Relaxed structures from a DFT study of these cases:
- an O vacancy with added 2 H near the interface of amorphous La2O3 on amorphous HfO2
- an O vacancy near the interface of amorphous La2O3 on amorphous HfO2

They can include metastable forms and reference structures, such as a clean host or a free molecule. Learned potentials proposed many of the starting structures, and made any amorphous part.

A periodic cell (H2Hf40La36O133), relaxed in r2SCAN:
211
Lattice="11 0 0 0 11 0 0 0 24.8596" pbc="T T T"
La 1.952 9.25 0.039
O 4.442 6.207 0.297
Hf 9.62 7.158 0.29
O 8.259 2.229 0.35
La 1.138 4.819 0.456
O 0.528 7.487 0.795
La 7.63 10.619 0.93
O 0.705 10.89 0.869
La 4.429 1.982 1.113
La 7.513 4.412 1.409
O 8.846 8.563 1.42
O 0.27 3.002 1.538
O 9.505 5.624 1.625
O 5.902 8.631 1.559
O 2.869 8.608 2.01
O 6.024 0.629 2.308
O 4.291 3.744 2.529
La 4.016 6.065 2.795
O 1.533 5.622 2.914
La 0.738 0.784 2.974
O 6.396 5.852 2.998
O 3.234 0.856 3.199
La 0.804 7.878 3.22
La 4.548 9.809 3.182
O 9.395 0.221 3.343
La 7.736 7.78 3.377
O 8.062 3.506 3.494
La 10.525 4.208 3.617
La 7.519 1.255 4.096
O 9.795 7.729 4.401
O 1.029 9.933 4.398
O 0.979 2.595 4.516
O 6.707 9.534 4.514
La 3.445 2.811 4.571
O 3.942 8.168 4.863
O 4.127 5.087 5.019
La 6.51 4.636 5.053
O 5.784 2.441 5.549
La 9.84 10.008 5.644
O 7.332 6.674 5.729
O 10.008 4.306 5.856
La 2.627 10.445 6.138
O 8.573 0.919 6.226
La 5.762 8.336 6.433
O 0.7 7.442 6.51
La 2.757 6.41 6.592
La 9.589 6.472 6.634
O 2.772 1.834 6.685
La 0.451 2.558 6.908
O 5.05 10.493 7.048
O 0.552 10.72 7.111
La 6.655 1.144 7.501
O 9.077 8.754 7.579
O 1.723 4.452 7.691
O 3.031 8.659 7.673
O 4.482 5.589 8.03
La 3.882 3.316 8.296
La 0.605 8.755 8.501
O 6.536 3.02 8.892
O 5.863 8.152 8.897
O 9.649 6.07 8.997
O 0.518 2.149 9.267
La 4.277 9.879 9.291
O 4.302 1.208 9.544
O 7.412 0.069 9.555
La 8.008 8.699 9.688
La 7.871 4.768 9.884
La 0.68 4.92 9.941
O 1.906 7.027 9.974
O 2.036 10.213 9.967
La 4.316 6.538 10.092
La 9.686 0.857 10.234
O 2.99 3.9 10.414
O 10.203 9.506 10.368
O 9.567 3.504 10.623
La 2.11 1.345 10.75
La 6.076 1.701 11.095
O 7.167 6.609 11.288
O 6.081 3.96 11.572
O 4.005 8.562 11.567
La 1.394 8.769 11.718
O 8.31 1.376 12.136
O 0.08 1.134 12.226
O 10.826 7.05 12.322
O 7.735 9.67 12.345
O 3.883 1.59 12.356
O 1.051 4.625 12.446
O 4.502 5.905 12.445
H 8.458 5.04 12.5
La 3.32 3.892 12.792
La 9.864 3.202 12.903
Hf 6.568 5.283 12.979
La 8.702 7.749 12.99
O 2.103 10.679 13.226
Hf 4.284 7.722 13.356
Hf 8.077 0.113 13.633
O 6.076 0.888 13.638
H 7.36 3.387 13.65
O 2.267 7.489 13.596
Hf 0.781 6.155 13.81
O 6.295 7.308 13.768
Hf 3.912 0.392 14.013
O 9.91 9.863 14.135
Hf 0.468 0.475 14.165
O 4.467 9.468 14.441
O 5.368 4.389 14.512
O 9.61 1.464 14.564
O 1.289 2.27 14.599
O 10.641 4.581 14.739
O 7.881 5.835 14.843
O 2.446 5.021 14.887
Hf 6.278 2.477 15.031
O 10.304 7.236 14.998
O 4.172 2.064 15.057
O 4.489 7.076 15.515
O 7.666 9.02 15.48
O 7.513 0.828 15.706
Hf 6.616 7.179 15.805
O 2.714 10.892 15.891
Hf 1.163 3.702 15.961
O 8.094 3.367 16.085
Hf 4.152 4.923 16.127
Hf 9.399 5.43 16.141
Hf 9.721 8.92 16.051
O 0.003 0.017 16.219
Hf 3.977 9.12 16.418
O 5.133 0.074 16.456
Hf 9.315 1.459 16.694
O 5.473 3.025 16.9
O 2.935 3.455 16.894
O 0.411 5.686 16.884
O 8.665 7.19 17.027
Hf 6.848 10.314 17.054
Hf 3.766 1.549 17.186
O 10.704 2.935 17.157
O 5.95 5.589 17.238
O 2.255 8.387 17.183
O 5.772 8.498 17.261
O 8.849 10.461 17.437
O 3.351 6.042 17.636
Hf 1.461 10.344 17.554
O 10.861 8.918 17.734
Hf 7.13 3.703 17.89
O 1.853 1.393 18.036
O 8.79 4.904 18.066
O 7.905 1.844 18.213
Hf 1.427 6.629 18.291
O 3.51 10.345 18.253
O 1.426 4.537 19.007
Hf 4.832 6.269 18.979
O 6.26 10.377 18.995
O 10.124 1.074 19.095
O 4.608 1.722 19.143
Hf 0.587 2.659 19.167
Hf 8.891 6.544 19.201
O 8.468 8.528 19.202
Hf 9.857 10.029 19.313
O 10.857 6.976 19.647
O 0.935 10.328 19.555
O 6.847 6.525 19.664
O 4.442 4.575 19.85
O 7.036 3.448 19.884
Hf 4.473 10.825 19.949
O 2.722 6.67 20.078
O 4.779 7.982 20.063
Hf 6.681 8.658 20.138
Hf 8.446 1.881 20.347
O 9.952 3.318 20.31
O 1.724 2.633 20.843
Hf 5.247 2.868 20.805
Hf 2.427 4.706 20.83
O 8.488 10.783 20.77
O 3.151 9.685 21.144
O 10.342 9.144 21.229
O 9.063 5.893 21.272
O 5.741 9.982 21.406
O 0.64 5.241 21.495
Hf 1.222 9.98 21.469
O 6.704 1.692 21.637
O 4.125 1.093 21.655
Hf 3.614 7.685 21.831
O 7.563 7.984 21.788
Hf 10.818 7.058 21.927
O 3.712 3.526 22.057
Hf 10.118 4.071 22.275
O 6.094 4.28 22.276
O 9.091 2.223 22.405
O 1.537 8.157 22.42
Hf 7.335 5.972 22.457
Hf 8.555 9.614 22.53
O 2.987 5.887 22.574
O 1.089 0.466 22.696
O 5.371 6.737 22.672
Hf 2.455 2.069 22.856
Hf 5 10.76 23.12
O 9.693 8.129 23.342
O 0.646 3.161 23.362
O 8.378 4.43 23.394
Hf 7.257 2.599 23.467
Hf 4.479 4.81 23.621
O 10.596 5.791 23.647
O 4.116 8.87 23.638
O 6.713 9.48 23.825
O 9.082 10.778 23.962
O 3.361 0.625 24.122
O 6.062 1.016 24.216
O 3.055 3.476 24.449
O 7.417 6.663 24.417
La 10.467 1.497 24.578
Hf 5.696 7.803 24.626
O 5.849 3.655 24.713

A periodic cell (H2Hf40La36O133), relaxed in r2SCAN:
211
Lattice="11 0 0 0 11 0 0 0 24.8596" pbc="T T T"
La 1.979 9.138 0.101
O 4.437 6.17 0.283
Hf 9.661 7.086 0.349
O 8.294 2.174 0.363
La 1.245 4.678 0.37
O 0.587 7.325 0.855
O 0.71 10.796 0.872
La 7.64 10.556 0.964
La 4.345 1.947 1.103
O 0.312 3.001 1.495
La 7.551 4.341 1.508
O 8.883 8.499 1.452
O 5.91 8.585 1.578
O 9.486 5.607 1.729
O 2.893 8.505 2.051
O 5.981 0.612 2.247
O 3.611 3.83 2.317
La 3.996 6.033 2.852
La 0.687 0.776 2.967
O 6.322 5.711 3.025
O 3.204 0.829 3.099
La 4.53 9.787 3.214
O 9.396 0.138 3.337
La 0.724 7.956 3.295
La 7.653 7.698 3.415
O 8.106 3.453 3.566
La 10.549 4.26 3.69
O 1.512 5.868 3.747
La 7.476 1.207 4.06
O 0.901 2.555 4.535
La 3.387 2.78 4.497
O 9.696 7.84 4.457
O 6.582 9.448 4.471
O 1.049 10.002 4.457
O 3.863 8.153 4.93
O 4.205 4.923 5.041
O 5.687 2.266 5.28
La 6.536 4.507 5.337
O 7.278 6.698 5.745
La 9.827 10.049 5.68
O 9.98 4.372 5.867
O 8.441 0.891 6.209
La 2.619 10.515 6.205
La 2.53 6.438 6.286
O 0.592 7.669 6.525
La 5.644 8.248 6.515
La 9.539 6.551 6.622
O 2.746 1.935 6.698
La 0.408 2.619 6.92
O 5.06 10.507 7.082
O 0.522 10.884 7.157
La 6.606 1.3 7.504
O 1.633 4.543 7.67
O 9.064 8.809 7.651
O 6.377 3.727 7.788
O 4.223 5.932 7.819
O 2.999 8.753 7.768
La 3.88 3.56 8.101
La 0.611 8.882 8.531
O 9.592 5.92 8.909
O 5.837 8.111 9.03
O 0.509 2.337 9.334
La 4.387 9.988 9.292
O 4.434 1.437 9.475
La 7.824 4.564 9.594
O 7.101 10.91 9.587
La 8.015 8.795 9.681
La 0.536 4.975 9.923
La 3.943 6.677 9.923
O 1.672 7.166 10.021
O 2.082 10.348 10.01
La 9.693 1.039 10.23
O 3.238 4.183 10.38
O 10.195 9.582 10.435
La 2.203 1.475 10.627
O 9.592 3.689 10.765
H 5.019 4.059 10.916
La 6.142 1.377 11.185
O 5.877 3.91 11.388
O 3.928 8.614 11.562
O 7.75 6.046 11.677
La 1.316 8.907 11.755
O 8.396 1.355 12.203
O 0.177 1.3 12.27
O 3.823 1.646 12.398
O 4.556 5.943 12.381
O 10.824 7.073 12.358
O 7.667 9.694 12.399
O 1.075 4.663 12.462
La 3.249 3.913 12.848
La 9.892 3.248 12.932
Hf 6.456 5.337 12.975
La 8.738 7.798 13.033
Hf 4.261 7.771 13.309
O 2.096 10.675 13.311
H 7.318 3.472 13.477
O 2.275 7.523 13.594
Hf 8.122 0.099 13.701
O 6.107 0.914 13.667
O 6.294 7.317 13.707
Hf 0.797 6.201 13.826
Hf 3.91 0.4 14.015
O 9.936 9.905 14.138
Hf 0.5 0.566 14.186
O 4.49 9.476 14.44
O 5.331 4.355 14.508
O 9.638 1.507 14.618
O 1.338 2.328 14.673
O 7.901 5.838 14.736
O 10.666 4.617 14.76
O 2.458 5.062 14.921
Hf 6.293 2.497 15.036
O 10.321 7.268 15.014
O 4.209 2.04 15.096
O 4.522 7.075 15.493
O 7.69 9.041 15.452
O 7.537 0.836 15.74
Hf 6.634 7.194 15.78
O 2.75 10.898 15.929
Hf 1.178 3.76 16.035
O 8.082 3.42 16.05
Hf 4.173 4.941 16.146
Hf 9.381 5.442 16.128
Hf 9.751 8.942 16.066
O 0.025 0.006 16.239
Hf 3.998 9.121 16.419
O 5.156 0.057 16.495
Hf 9.354 1.438 16.725
O 5.508 3.013 16.914
O 2.972 3.462 16.909
O 0.389 5.707 16.914
O 8.627 7.186 16.99
Hf 6.87 10.304 17.069
Hf 3.79 1.542 17.2
O 10.719 2.927 17.181
O 5.978 5.596 17.213
O 2.273 8.383 17.176
O 5.801 8.487 17.241
O 8.872 10.441 17.459
O 3.369 6.061 17.642
Hf 1.487 10.334 17.577
O 10.886 8.89 17.745
Hf 7.156 3.702 17.902
O 1.879 1.38 18.058
O 8.82 4.901 18.06
O 7.946 1.856 18.218
Hf 1.439 6.646 18.306
O 3.53 10.311 18.281
O 1.447 4.52 18.991
Hf 4.861 6.27 18.981
O 6.294 10.349 19.01
O 10.154 1.04 19.104
O 4.643 1.695 19.154
Hf 0.601 2.64 19.18
Hf 8.919 6.511 19.231
O 8.505 8.493 19.211
Hf 9.885 9.996 19.346
O 6.872 6.51 19.645
O 0.963 10.281 19.579
O 10.885 6.962 19.67
O 4.488 4.565 19.829
O 7.075 3.447 19.894
Hf 4.505 10.796 19.967
O 2.747 6.656 20.084
O 4.812 7.967 20.082
Hf 6.719 8.634 20.158
O 9.97 3.291 20.319
Hf 8.469 1.853 20.371
O 1.749 2.613 20.838
Hf 5.29 2.85 20.802
Hf 2.457 4.689 20.819
O 8.517 10.743 20.791
O 3.187 9.658 21.179
O 9.087 5.86 21.282
O 10.367 9.105 21.263
O 5.779 9.96 21.423
O 0.667 5.204 21.498
Hf 1.252 9.935 21.496
O 6.741 1.678 21.635
O 4.159 1.064 21.665
O 7.595 7.94 21.8
Hf 3.647 7.649 21.858
O 3.749 3.51 22.014
Hf 10.847 7.017 21.963
Hf 10.142 4.032 22.289
O 6.132 4.24 22.309
O 9.12 2.182 22.418
O 1.566 8.113 22.446
Hf 7.373 5.937 22.499
O 3.012 5.847 22.579
Hf 8.584 9.561 22.563
O 1.099 0.449 22.676
O 5.403 6.691 22.675
Hf 2.502 2.019 22.811
Hf 5.02 10.707 23.142
O 0.674 3.125 23.365
O 8.414 4.388 23.409
O 9.723 8.077 23.387
Hf 7.278 2.56 23.507
Hf 4.525 4.772 23.621
O 10.63 5.731 23.659
O 4.135 8.815 23.658
O 6.728 9.43 23.845
O 9.089 10.733 23.991
O 3.372 0.576 24.122
O 6.075 0.984 24.203
O 3.092 3.387 24.354
O 7.439 6.617 24.445
La 10.499 1.43 24.568
Hf 5.712 7.748 24.66
O 5.861 3.622 24.77

A periodic cell (H2Hf40La36O133), relaxed in r2SCAN:
211
Lattice="11 0 0 0 11 0 0 0 24.8596" pbc="T T T"
La 1.97 9.18 0.087
La 1.234 4.734 0.299
O 4.438 6.174 0.302
Hf 9.673 7.133 0.349
O 8.28 2.192 0.366
O 0.594 7.364 0.875
La 7.618 10.565 0.913
O 0.714 10.848 0.86
La 4.383 1.952 1.098
O 8.87 8.543 1.441
O 0.326 3.059 1.495
La 7.577 4.365 1.472
O 5.915 8.57 1.589
O 9.482 5.659 1.739
O 2.901 8.579 2.052
O 6.022 0.603 2.268
O 3.803 3.803 2.385
La 4.068 6.019 2.866
La 0.777 0.792 2.959
O 3.262 0.844 3.111
O 6.398 5.718 3.069
La 4.574 9.792 3.224
La 0.835 7.954 3.342
O 9.508 0.154 3.401
La 7.72 7.71 3.406
O 8.161 3.46 3.539
La 10.606 4.282 3.659
O 1.605 5.845 3.738
La 7.583 1.22 4.017
O 0.98 2.589 4.513
La 3.472 2.776 4.524
O 9.758 7.841 4.456
O 6.635 9.425 4.516
O 1.14 10.023 4.47
O 3.913 8.143 4.946
O 4.307 4.931 5.071
O 5.777 2.243 5.283
La 6.639 4.488 5.297
La 9.906 10.068 5.679
O 7.35 6.649 5.806
O 9.998 4.365 5.863
O 8.537 0.933 6.204
La 2.682 10.45 6.237
La 2.64 6.386 6.338
O 0.707 7.658 6.477
La 5.713 8.213 6.525
La 9.626 6.566 6.606
O 2.825 1.898 6.725
La 0.46 2.598 6.864
O 5.107 10.424 7.129
O 0.617 10.817 7.184
La 6.601 1.208 7.418
O 1.665 4.518 7.63
O 9.104 8.836 7.611
O 3.108 8.642 7.809
O 6.527 3.518 7.948
O 4.328 5.789 7.917
La 3.919 3.47 8.207
La 0.681 8.793 8.536
O 9.638 6.147 8.96
O 5.966 8.059 9.105
O 0.433 2.309 9.234
La 4.41 9.884 9.377
O 7.413 0.219 9.528
O 4.444 1.334 9.492
La 7.76 4.843 9.577
La 8.111 8.896 9.658
La 0.551 4.905 9.877
La 3.981 6.527 10.014
O 1.724 7.039 10.015
O 2.15 10.227 9.987
La 9.645 1.013 10.211
O 2.888 3.94 10.365
O 10.272 9.673 10.359
La 2.113 1.399 10.528
O 9.33 3.514 10.531
O 6.037 4.088 11.046
La 5.971 1.76 11.28
O 3.947 8.488 11.558
O 7.861 5.875 11.838
La 1.321 8.841 11.77
O 8.252 1.393 12.148
O 0.096 1.328 12.187
O 3.715 1.467 12.312
O 7.697 9.63 12.302
O 0.898 4.64 12.411
O 4.377 5.762 12.423
O 10.773 7.113 12.368
La 9.745 3.311 12.845
La 3.054 3.76 12.825
Hf 6.312 5.092 12.841
H 5.442 3.138 13.136
La 8.637 7.699 13.115
Hf 4.224 7.653 13.339
O 1.984 10.618 13.313
H 7.395 3.488 13.522
Hf 8.029 0.082 13.605
O 5.999 0.777 13.594
O 2.221 7.473 13.58
O 6.215 7.162 13.656
Hf 0.726 6.186 13.82
Hf 3.834 0.346 14.023
Hf 0.391 0.569 14.127
O 9.833 9.928 14.147
O 4.384 9.41 14.404
O 9.566 1.558 14.506
O 1.322 2.306 14.578
O 10.614 4.577 14.739
O 5.559 4.62 14.783
Hf 6.19 2.538 14.911
O 2.422 5.003 14.871
O 7.979 5.907 14.858
O 4.137 2.082 15.001
O 10.353 7.277 15.029
O 4.42 7.056 15.493
O 7.632 8.912 15.463
O 7.468 0.81 15.64
Hf 6.525 7.049 15.744
O 2.712 10.907 15.907
Hf 1.132 3.703 15.979
O 8.082 3.371 16.051
Hf 9.701 8.923 16.066
O 10.985 0.088 16.198
Hf 4.105 4.928 16.159
Hf 9.406 5.426 16.183
O 5.105 0.028 16.418
Hf 3.944 9.085 16.408
Hf 9.262 1.468 16.628
O 5.455 2.962 16.867
O 2.91 3.434 16.896
O 0.435 5.664 16.886
Hf 6.821 10.256 16.997
O 8.758 7.187 17.091
Hf 3.771 1.53 17.178
O 10.679 2.919 17.161
O 2.218 8.383 17.183
O 5.743 8.438 17.203
O 5.934 5.582 17.291
O 8.812 10.467 17.412
Hf 1.442 10.367 17.545
O 3.357 6.062 17.666
O 10.841 8.975 17.729
Hf 7.108 3.663 17.852
O 1.851 1.388 18.053
O 8.755 4.883 18.08
O 7.929 1.84 18.199
O 3.496 10.324 18.25
Hf 1.429 6.616 18.313
O 1.424 4.53 19.017
Hf 4.854 6.268 19.006
O 6.241 10.324 18.952
O 4.611 1.693 19.138
O 10.13 1.058 19.17
Hf 0.572 2.647 19.173
Hf 8.888 6.536 19.198
O 8.475 8.523 19.223
Hf 9.854 10.025 19.324
O 0.944 10.297 19.561
O 6.858 6.531 19.695
O 10.861 6.976 19.651
O 7.024 3.428 19.859
O 4.447 4.566 19.852
Hf 4.472 10.793 19.938
O 2.722 6.659 20.107
O 4.789 7.98 20.092
Hf 6.698 8.658 20.163
Hf 8.444 1.872 20.349
O 9.939 3.327 20.31
O 1.723 2.623 20.839
Hf 5.259 2.847 20.793
Hf 2.433 4.69 20.837
O 8.463 10.755 20.78
O 10.341 9.131 21.245
O 3.164 9.667 21.171
O 9.076 5.881 21.299
O 5.756 9.993 21.404
O 0.647 5.231 21.51
Hf 1.23 9.958 21.475
O 6.715 1.692 21.64
O 4.127 1.072 21.652
O 7.575 7.97 21.821
Hf 10.82 7.042 21.945
Hf 3.612 7.656 21.855
O 3.732 3.515 22.033
Hf 10.111 4.056 22.271
O 6.121 4.249 22.299
O 9.101 2.205 22.409
O 1.542 8.135 22.435
Hf 7.356 5.958 22.488
Hf 8.583 9.588 22.539
O 2.983 5.855 22.614
O 1.084 0.46 22.678
O 5.378 6.696 22.682
Hf 2.487 2.024 22.817
Hf 5.003 10.723 23.125
O 0.66 3.152 23.355
O 8.396 4.407 23.416
O 9.733 8.118 23.389
Hf 7.264 2.579 23.488
Hf 4.519 4.781 23.619
O 10.609 5.763 23.668
O 4.119 8.83 23.653
O 6.701 9.453 23.842
O 9.077 10.771 23.966
O 3.362 0.584 24.12
O 6.059 1 24.201
O 3.085 3.398 24.38
O 7.43 6.641 24.439
La 10.485 1.467 24.57
Hf 5.697 7.759 24.653
O 5.864 3.641 24.763

A periodic cell (H2Hf40La36O133, charge +1, net moment 1 μB), relaxed in r2SCAN:
211
Lattice="11 0 0 0 11 0 0 0 24.8596" pbc="T T T"
La 1.991 9.158 0.104
La 1.23 4.689 0.335
O 4.43 6.17 0.285
O 8.285 2.174 0.366
Hf 9.682 7.116 0.352
O 0.602 7.352 0.863
La 7.618 10.562 0.931
O 0.718 10.812 0.88
La 4.365 1.948 1.092
O 0.312 3.016 1.507
La 7.596 4.361 1.45
O 8.883 8.523 1.452
O 5.912 8.584 1.582
O 9.517 5.628 1.726
O 2.906 8.526 2.072
O 6.009 0.62 2.275
O 3.663 3.817 2.332
La 4.011 6.019 2.814
La 0.741 0.793 2.967
O 6.361 5.715 3.037
O 3.24 0.837 3.112
La 4.556 9.793 3.233
La 0.776 7.97 3.32
O 9.458 0.159 3.392
La 7.686 7.723 3.407
O 8.137 3.484 3.544
La 10.595 4.274 3.687
O 1.558 5.875 3.767
La 7.552 1.241 4.029
O 0.962 2.582 4.54
La 3.435 2.774 4.504
O 9.721 7.846 4.463
O 6.599 9.427 4.511
O 1.087 10.025 4.477
O 4.256 4.949 5
O 3.846 8.224 5.009
La 6.581 4.546 5.215
O 5.755 2.299 5.332
La 9.863 10.071 5.683
O 7.322 6.666 5.787
O 10.023 4.362 5.888
O 8.477 0.914 6.205
La 2.641 10.432 6.239
La 2.59 6.401 6.287
O 0.663 7.675 6.491
La 9.596 6.559 6.598
La 5.668 8.217 6.555
O 2.804 1.904 6.694
La 0.491 2.588 6.908
O 5.058 10.446 7.133
O 0.554 10.864 7.189
La 6.563 1.219 7.426
O 1.682 4.539 7.672
O 9.095 8.817 7.65
O 4.356 5.848 7.814
O 3.044 8.629 7.865
O 6.473 3.49 8.147
La 3.924 3.498 8.158
La 0.629 8.818 8.54
O 9.62 6.019 8.935
O 5.916 8.131 9.093
O 0.585 2.365 9.352
La 4.332 9.941 9.391
O 7.476 0.238 9.544
O 4.436 1.372 9.504
La 7.804 4.78 9.622
La 8.055 8.917 9.663
La 0.559 4.926 9.883
La 3.909 6.644 9.899
O 1.633 7.091 10.011
O 2.047 10.324 10.002
La 9.779 0.987 10.251
O 3.213 4.194 10.368
O 10.221 9.615 10.435
O 9.378 3.513 10.591
La 2.232 1.435 10.709
H 5.041 4.081 10.929
La 6.11 1.426 11.246
O 5.915 3.939 11.365
O 3.823 8.509 11.528
O 7.805 5.999 11.738
La 1.314 8.878 11.773
O 8.39 1.379 12.185
O 0.145 1.322 12.258
O 7.698 9.725 12.347
O 3.851 1.811 12.41
O 0.971 4.661 12.427
O 4.558 5.928 12.371
O 10.794 7.107 12.373
La 9.832 3.261 12.895
La 3.187 3.974 12.854
Hf 6.442 5.331 13.009
La 8.71 7.819 13.054
O 2.095 10.761 13.213
Hf 4.237 7.755 13.307
H 7.297 3.467 13.482
O 6.125 0.921 13.641
O 2.247 7.503 13.607
Hf 8.134 0.12 13.686
O 6.277 7.32 13.695
Hf 0.741 6.203 13.839
Hf 3.936 0.393 13.913
O 9.928 9.913 14.143
Hf 0.508 0.591 14.208
O 4.447 9.457 14.422
O 5.302 4.344 14.503
O 9.639 1.533 14.588
O 1.323 2.352 14.655
O 10.616 4.601 14.746
O 7.862 5.826 14.748
O 2.411 5.074 14.92
Hf 6.266 2.486 15.038
O 10.287 7.262 15.014
O 4.214 1.993 15.085
O 7.671 9.028 15.441
O 4.5 7.053 15.473
O 7.529 0.825 15.723
Hf 6.607 7.19 15.785
O 2.701 10.869 15.899
Hf 1.15 3.768 16.04
O 8.059 3.413 16.055
Hf 4.149 4.942 16.146
Hf 9.348 5.425 16.134
Hf 9.726 8.944 16.07
O 10.997 0.027 16.235
Hf 3.963 9.128 16.402
O 5.134 0.036 16.488
Hf 9.327 1.443 16.727
O 5.482 3.004 16.912
O 2.953 3.451 16.879
O 0.364 5.703 16.901
O 8.601 7.178 16.992
Hf 6.846 10.291 17.059
Hf 3.77 1.527 17.175
O 10.689 2.934 17.177
O 5.952 5.589 17.209
O 2.254 8.377 17.186
O 5.77 8.48 17.228
O 8.848 10.434 17.453
O 3.346 6.053 17.638
Hf 1.464 10.337 17.57
O 10.866 8.894 17.738
Hf 7.126 3.696 17.904
O 1.857 1.384 18.038
O 8.792 4.893 18.065
O 7.916 1.848 18.214
Hf 1.419 6.642 18.301
O 3.505 10.323 18.266
O 1.431 4.512 18.981
Hf 4.838 6.269 18.979
O 6.274 10.336 19.001
O 10.128 1.043 19.079
O 4.625 1.691 19.146
Hf 0.588 2.633 19.175
Hf 8.897 6.507 19.231
O 8.489 8.49 19.212
Hf 9.866 9.997 19.339
O 6.852 6.509 19.64
O 0.942 10.294 19.577
O 10.867 6.957 19.665
O 4.473 4.561 19.825
O 7.059 3.441 19.895
Hf 4.486 10.794 19.955
O 2.728 6.651 20.078
O 4.795 7.962 20.086
Hf 6.702 8.629 20.157
O 9.957 3.285 20.318
Hf 8.452 1.853 20.363
O 1.736 2.61 20.835
Hf 5.271 2.843 20.794
Hf 2.443 4.684 20.812
O 8.506 10.746 20.786
O 3.171 9.656 21.17
O 9.073 5.852 21.287
O 10.354 9.103 21.256
O 5.764 9.959 21.415
O 0.655 5.202 21.496
Hf 1.238 9.938 21.491
O 6.722 1.672 21.635
O 4.141 1.061 21.66
O 7.584 7.938 21.801
Hf 3.631 7.649 21.856
O 3.739 3.509 22.013
Hf 10.839 7.019 21.955
Hf 10.126 4.032 22.282
O 6.129 4.235 22.31
O 9.101 2.186 22.415
O 1.555 8.115 22.444
Hf 7.366 5.938 22.508
O 3.001 5.845 22.578
Hf 8.58 9.561 22.55
O 1.091 0.447 22.682
O 5.396 6.687 22.683
Hf 2.494 2.015 22.809
Hf 5.011 10.709 23.131
O 0.66 3.127 23.363
O 8.408 4.388 23.429
O 9.718 8.08 23.383
Hf 7.267 2.56 23.494
Hf 4.518 4.771 23.612
O 10.624 5.739 23.661
O 4.129 8.817 23.652
O 6.718 9.432 23.84
O 9.085 10.737 23.977
O 3.369 0.574 24.122
O 6.068 0.983 24.206
O 3.086 3.386 24.357
O 7.435 6.62 24.456
La 10.492 1.431 24.571
Hf 5.706 7.75 24.657
O 5.86 3.629 24.77
